Simulation summary

Te replacing O (Te_O) in monoclinic zirconium(IV) oxide [P2_1/c] (charge +1, spin 1/2, on the O site with 3 Zr at a mean 2.09 Å, about C1 symmetry, nucleus: O with 3 Zr at 2.11 to 2.37 Å and 1 Te at 2.40 Å, 2.4 Å from the atom with the most spin) was studied in DD-PBE0 on HSE06 geometries (remark: this charge is never the stable one), where its ¹⁷O A_iso equals -56.6 MHz, its anisotropic ¹⁷O hyperfine coupling constant b (A∥ = a + 2b) equals -25.2 MHz, its ¹⁷O nuclear quadrupole coupling e²Qq/h equals 1.96 MHz and its Voronoi atomic spin population ρ equals 0.156 electrons.

Rh on Hf's site in monoclinic HfO2 [P21/c] (charge +2, spin 3/2, about C1 symmetry, nucleus: O with 3 Hf at 2.16 to 2.21 Å, 2.85 Å from the atom with the most spin) was studied in PBEsol on HSE06 geometries (remark: a lower, rearranged state exists), where its ¹⁷O A_iso equals -6.78 MHz, its anisotropic ¹⁷O hyperfine coupling constant b (A∥ = a + 2b) equals -24.1 MHz, its ¹⁷O nuclear quadrupole coupling e²Qq/h equals -6.18 MHz and its Voronoi atomic spin population ρ equals 0.488 electrons.

A Ni interstitial (Ni_i) in α-aluminum(III) oxide (charge +3, spin 1/2, about Ci symmetry, nucleus: O with 1 Ni at 1.85 Å and 4 Al at 1.91 to 2.17 Å, 1.85 Å from the atom with the most spin, mean of 2 alike) was studied in r2SCAN on HSE06 geometries (remark: in a test radical the isotropic part was over 25% off the all-electron value), where its ¹⁷O A_iso equals -11.5 MHz and its anisotropic ¹⁷O hyperfine coupling constant b (A∥ = a + 2b) equals -1.24 MHz.

Within HSE06, the S-Zr pair (S_O–Zr_Si) in quartz (silicon(IV) oxide) [P3_221] (charge +1, spin 1/2, about C1 symmetry, nucleus: O with 2 Si at 1.61 to 1.62 Å, 3.24 Å from the atom with the most spin) is found to have a ¹⁷O A_iso of -7.42 MHz, an anisotropic ¹⁷O hyperfine coupling constant b (A∥ = a + 2b) of -2.13 MHz, a ¹⁷O nuclear quadrupole coupling e²Qq/h of -5.38 MHz, an electric field gradient asymmetry parameter of 0.24, a Voronoi atomic spin population ρ of 0.017 electrons and a l = 0 projected spin population in the atom's PAW sphere of 0.001 electrons.

The F-Ti pair (F_O–Ti_Hf) in ordered Hf0.5Zr0.5O2 [Pc] (polar orthorhombic phase, Hf and Zr in alternate (001) planes, charge -1, spin 1, on the O site with 2 Hf and 1 Zr at a mean 2.11 Å, about C1 symmetry, nucleus: O with 2 Zr at 2.09 to 2.21 Å, 1 Hf at 2.13 Å and 1 Ti at 2.22 Å, 2.22 Å from the atom with the most spin) was studied in r2SCAN on HSE06 geometries (remark: in a test radical the isotropic part was over 25% off the all-electron value), where its ¹⁷O A_iso equals -0.68 MHz and its anisotropic ¹⁷O hyperfine coupling constant b (A∥ = a + 2b) equals -1.08 MHz.

Nb replacing Mg (Nb_Mg) in magnesium monoxide (charge +1, spin 1, about D4h symmetry, nucleus: O with 5 Mg at 2.06 to 2.13 Å and 1 Nb at 2.18 Å, 2.18 Å from the atom with the most spin, mean of 2 alike) was studied in DD-PBE0 on HSE06 geometries, where its ¹⁷O A_iso equals -1.01 MHz, its anisotropic ¹⁷O hyperfine coupling constant b (A∥ = a + 2b) equals 3.19 MHz, its ¹⁷O nuclear quadrupole coupling e²Qq/h equals -1.04 MHz and its Voronoi atomic spin population ρ equals 0.095 electrons.

K replacing Ga (K_Ga) in beta-gallium sesquioxide (charge +2, spin 2, on the Ga site with 4 O at a mean 1.84 Å, about C1 symmetry, nucleus: O with 3 Ga at 2.00 to 2.04 Å and 1 K at 2.26 Å, 3.79 Å from the atom with the most spin) was studied in PBEsol on HSE06 geometries (remark: a lower, rearranged state exists; the ground state is unsure), where its ¹⁷O A_iso equals -5.30 MHz, its anisotropic ¹⁷O hyperfine coupling constant b (A∥ = a + 2b) equals -20.5 MHz, its ¹⁷O nuclear quadrupole coupling e²Qq/h equals -6.43 MHz and its Voronoi atomic spin population ρ equals 0.533 electrons.

Bi replacing Y (Bi_Y) in C-type yttrium sesquioxide (charge -1, spin 1/2, on the Y site with 6 O at a mean 2.28 Å, about C3 symmetry, nucleus: O with 4 Y at 2.25 to 2.31 Å, 3.96 Å from the atom with the most spin, mean of 3 alike) was studied in r2SCAN on HSE06 geometries (remark: this charge is never the stable one; in a test radical the isotropic part was over 25% off the all-electron value), where its ¹⁷O A_iso equals -10.2 MHz and its anisotropic ¹⁷O hyperfine coupling constant b (A∥ = a + 2b) equals -2.44 MHz.

Ru on Sn's site in rutile SnO2 [P42/mnm] (charge 0, spin 1, about D2h symmetry, nucleus: O with 1 Ru at 1.99 Å and 2 Sn at 2.10 Å, 1.99 Å from the atom with the most spin, mean of 2 alike) was studied in r2SCAN on HSE06 geometries (remark: in a test radical the isotropic part was over 25% off the all-electron value), where its ¹⁷O A_iso equals -5.18 MHz and its anisotropic ¹⁷O hyperfine coupling constant b (A∥ = a + 2b) equals -5.10 MHz.